Calculated properties

Formula  Space group  Functional  Remark  Formation energy [eV per atom]  measured
Al₅N₂P₂Bi  I4̄m2  vdW-DF3-opt1  doubtful: it includes the strain energy of another functional's geometry  -0.6  -
Ir₂Sc₄Mg  R3̄m  DFT (PBEsol)  -  -0.6  -
Fe₂TaAl₅Ti  Cm  DFT (PBEsol)  -  -0.2  -
SnTi₅  Cmmm  MACE-MPA-0 (machine-learned potential)  -  -0.2  -
Pt₃NiTe₄  Fmmm  AM05  doubtful: it includes the strain energy of another functional's geometry  0.1  -
Sc₄CdP₄Se  R3m  PET-MAD-S 1.6 (machine-learned potential)  -  -1.1  -
TiW₃C₂Ge₂  P3m1  r²SCAN+SOC  -  -0.1  -
Au₃Ti₄  I4/mmm  GAM  -  -0.2  -
GeTiO₃  I4/m  MS0  doubtful: it includes the strain energy of another functional's geometry  -2.4  -
NaKRbAs  P6₃mc  DFT (PBEsol)  -  -0.3  -
SbPSe  P4/nmm  DFT (LDA)  -  0.1  -
W₄Nb₂TaNi  C2/m  DFT (r2SCAN)  -  0.1  -
Pb₃SnSc₈N₂  Amm2  DFT (PBEsol)  -  -1.0  -
CrPt5  P4/mmm  optB88-vdW  -  -0.1  -
SbNiO₃  Pnma  DFT (r2SCAN)  not the ground state; doubtful: the cells may be in different spin or electronic states, so their differences needn't come from the stated change  -1.2  -
Ca3CdO4  R-3m  DFT (r2SCAN)  -  -2.8  -
VKSe₂  P6₃/mmc  MACE-MPA-0 (machine-learned potential)  -  -0.8  -
Mn₂B₂Sn  Cmmm  DFT (PBEsol)  -  -0.1  -
GaHfB₄  Immm  AM05  -  -0.3  -
Al₅Cu₃Ru  I4̄m2  PET-OMat-S (machine-learned potential)  -  -0.1  -
PtNi8CuSn2  P3m1  DFT (r2SCAN)  -  0.0  -
WMoO6  P3m1  DFT (r2SCAN)  -  -2.2  -
HgF  F4̄3m  DFT (LDA)  doubtful: it includes the strain energy of another functional's geometry  -0.9  Hg2F2 (I4/mmm): formation enthalpy = -485 kJ/mol (298 K)
CuO  C2/m  DFT (LDA)  -  -0.7  CuO (tenorite, C2/c): formation enthalpy = -37.6 kcal/mol (298 K)